When an isolated pair of neutral N and Sc atoms (lowest electronic state found, classical scattering by the repulsive part of the potential, by centre-of-mass energy) is calculated with scalar-relativistic CCSD(T) (remark: not checked against measurements; less sure, as one determinant describes the pair poorly; the basis may hold a barely bound electron too tightly), the momentum-transfer cross section (at 300 eV) is 1.17 Å², the momentum-transfer cross section (at 1000 eV) is 0.521 Å² and the momentum-transfer cross section (at 3000 eV) is 0.207 Å².
When the carbon interstitial (C(i)) in alpha-Ge (net spin 0 μB at charge 0 and 1 μB at charge -1) is calculated with HISS (remark: the spin is unsure; a lower electronic state was found; such values missed their lab check), the relaxation energy (charge 0, from the geometry of charge -1) is 1.06 eV and the relaxation energy (charge -1, from the geometry of charge 0) is 0.21 eV.
We ran DFT-r2SCAN on a Zn atom (bonded to 4 O; 3.47 Å from the defect) at an O vacancy holding one H (charge -1; as H on metal; the missing O was bonded to 1 In, 1 Ga and 2 Zn; nearest metals Ga at 2.0 Å, In at 2.1 Å, Zn at 2.3 Å, Zn at 2.4 Å and In at 3.6 Å) in non-crystalline InGaZnO4 (remark: such values missed their lab check; a learned potential made the glass; it may ionize in a larger cell; metals trap two of the electrons, and in HSE06 such forms are almost never as stable as charge +1) and found that its quadrupole coupling C_Q of ⁶⁷Zn is -21.6 MHz and its field-gradient asymmetry η is 0.37.
We ran harmonic transition-state theory on RPBE//rev-vdW-DF2 on the reaction MoO(acac)2* → Mo(acac)2* + O* on Mo(321) (acac: acetylacetonate) and found that its log10 of the forward rate constant in s⁻¹ (200 °C) is 10.3, its log10 of the forward rate constant in s⁻¹ (300 °C) is 10.8, its log10 of the forward rate constant in s⁻¹ (400 °C) is 11.2 and its log10 of the backward rate constant in s⁻¹ (300 °C, per site at unit coverages) is 9.7.
When the cleavage by aqueous H3PO4 of the Zr–N bond in a Zr(OH)3-NH2 cluster modeling the oxidized surface of zirconium nitride (3 further explicit waters, etchant at 1 mol/L, a second alternative to the lowest path found, a path on which the metal first binds the new group) is calculated with r2SCAN-D4/SMD//B3LYP-D4 (remark: this method missed its lab check; rough, as a constrained structure stands in for a saddle; the metal has fewer neighbors than in many solids, so may react far more easily than its film; the metal may hold too few waters; ωB97M-V's barriers on metals are below measured ones), the Gibbs energy barrier at 25 °C (largest rise from the reactants or any minimum reached first) is 64.8 kJ/mol.
When the reaction SiH3N(CH3)2* → N(CH3)2* + SiH3* on Si-terminated CoSi2(111) is calculated with harmonic transition-state theory on optB88-vdW//rev-vdW-DF2 (remark: the same calculation in rev-vdW-DF2 missed its lab check on barriers; the surface itself rearranges; only an estimate, as no saddle converged), the log10 of the forward rate constant in s⁻¹ (200 °C) is 5.5, the log10 of the forward rate constant in s⁻¹ (300 °C) is 6.8, the log10 of the forward rate constant in s⁻¹ (400 °C) is 7.7, the log10 of the backward rate constant in s⁻¹ (300 °C, per site at unit coverages) is 2.9 and the log10 of the reaction probability per collision from the gas (300 °C) is -3.0.
We ran transition-state theory on rev-vdW-DF2//r2SCAN+rVV10 on pinacolborane adsorbed on amorphous Al2O3 with 7.2 OH per 100 Å² of surface (1.11 nm² cell, gas at 10 Pa) (remark: not checked against measurements; includes a surface proton's move; one patch of a glass that a learned potential made; the slab has a lower form) and found that its log10 of the equilibrium fractional coverage by the intact molecule, ignoring reactions (250 °C) is -4.6.
When CoCl on the mixed cobalt/silicon-terminated CoSi (100) surface is calculated with rev-vdW-DF2, the net Bader charge on the adsorbate is -0.57 e, the work function change on adsorption (one adsorbate per 1.17 nm²) is 0.18 eV and the highest harmonic wavenumber of the adsorbate is 329 cm-1.
We ran optB88-vdW//rev-vdW-DF2 on the reaction AlHF2* → AlHF* + F* on Ir(111) (remark: the same calculation in rev-vdW-DF2 missed its lab check; a bond is so stretched that an adsorbate may be little more than its pieces; the barrier may be too low, as DFT didn't follow the whole path; the barrier may be far too high, as the path may not begin at the reactant's lowest pose) and found that its activation barrier from the adsorbed reactant is 2.48 eV.
When the reaction O-H* + Mo(PhEt)2 → O-Mo(PhEt)(PhEt·H)* (Mo(PhEt)2 = bis(ethylbenzene)molybdenum) at a full inhibitor layer of butylphosphonic acid (bound by BuPO3H2 + OH* → PC4H10O3* + H2O; 3.4 per nm²) on amorphous SiO2 with 4.1 OH per 100 Å² of surface (1.45 nm² cell, gas at 10 Pa) is calculated with transition-state theory on r2SCAN+rVV10 (remark: not checked against measurements; a higher saddle may lie on the way; a spectator ligand has slipped on or left its metal; an unconfirmed saddle; one patch of a glass that a learned potential made; the slab has a lower form; with estimated vibrations), the log10 of the prefactor of the reaction from the adsorbed state in s⁻¹ (250 °C) is 12.7.
We ran harmonic transition-state theory on r2SCAN+rVV10//rev-vdW-DF2 on the reaction Ni(dmap)* → Ni* + dmap* on Ni-terminated δ-Ni2Si(100) (axes b < a < c) (dmap: 1-dimethylamino-2-propoxide) (remark: the same calculation in rev-vdW-DF2 missed its lab check on barriers) and found that its log10 of the forward rate constant in s⁻¹ (200 °C) is 0.3, its log10 of the forward rate constant in s⁻¹ (300 °C) is 2.6, its log10 of the forward rate constant in s⁻¹ (400 °C) is 4.3 and its log10 of the backward rate constant in s⁻¹ (300 °C, per site at unit coverages) is 1.7.
We ran LC-ωPBE-D3(BJ)/SMD//B3LYP-D4 on the aqueous cleavage of the P-O bond of PO(OH)2-OSi(OH)3 (a cluster model of phosphosilicate glass) by HF with H3O⁺ (3 further explicit waters, etchant at 1 mol/L, its parts already together, associative path) (remark: this method missed its lab check) and found that its Gibbs energy of the reactant complex relative to the separated reactants (25 °C) is 9.4 kJ/mol, its Gibbs energy of the first transition state relative to the separated reactants (P-F forms and H transfer, 25 °C) is 81.2 kJ/mol, its Gibbs energy of the first intermediate relative to the separated reactants (adduct, 25 °C) is 53.5 kJ/mol, its Gibbs energy of the second transition state relative to the separated reactants (H transfer, 25 °C) is 83.4 kJ/mol, its Gibbs energy of the second intermediate relative to the separated reactants (adduct, 25 °C) is 82.6 kJ/mol and its Gibbs energy of the third transition state relative to the separated reactants (P-O breaks and H transfer, 25 °C) is 101.1 kJ/mol.
We ran r2SCAN+rVV10 on Br-adsorbed RuAl(110) (θ = 8.0 Br/nm², initially adsorbate-free surface) (1.00 nm² cell) (remark: from a provisional projection; r2SCAN+rVV10's magnetism here may be an artefact) and found that its mean ICOHP of the intact back bonds to Ru before the modification (surface Al bonded to 1 Br of the added atoms) is -1.89 eV and its mean ICOHP of the intact back bonds to Ru after the modification (surface Al bonded to 1 Br of the added atoms) is -1.81 eV.
We ran rev-vdW-DF2 on the reaction CH2CH* → CH2C* + H* on Si-terminated Mo5Si3(110) (remark: the barrier may be too low, as DFT didn't follow the whole path) and found that its C-H distance in the transition state (breaking bond) is 1.63 Å, its magnitude of the transition state's imaginary frequency (rigid slab) is 850 cm-1, its net Bader charge on the adsorbate in the transition state is -1.30 e and its zero-point correction to the forward barrier is -0.15 eV.
When polar o-Hf0.5Zr0.5O2 with 12.5% of the cations replaced by Dy and 3.12% of the O sites left vacant as compensation (stress-free, one quasi-random Hf14Zr14Dy4O62 cell, single domain, axis 1 the long one and 3 along the polarization as counted from fluorite) is calculated with r2SCAN+rVV10 (remark: not checked against measurements), the elastic constant C44 is 74 GPa, the elastic constant C55 is 63 GPa and the elastic constant C66 is 99 GPa.
We ran DFT-r2SCAN on Cu on Si's site at the C core of the basal 30° Shockley partial in SiC [P63mc] (4H polytype, Burgers vector 1/3⟨1-100⟩, line along ⟨11-20⟩, glide plane (0001), core structure: glide set, with its core atoms paired along the line, one defect per 12.3 Å of line) (remark: this method missed its lab check in Si) and found that its binding energy to the dislocation (positive if they attract, Fermi level 0.44 eV above the valence band) is 1.67 eV and its binding energy to the dislocation (positive if they attract, Fermi level 1.85 eV above the valence band) is 1.58 eV.